First-principles data

P diffusion along the Rh(111)/Ti-terminated TiN(111) coincidence interface, periodic interface cell with 16:13 surface cells, 13.9° between the lattices, TiN strain -0.4% × -0.4% by PBEsol (remark: the same calculation in r2SCAN missed its lab check; an idealized interface; may depend on the cell's width) -> energy of the P–vacancy complex on Rh sites above the most stable P configuration there 1.26 eV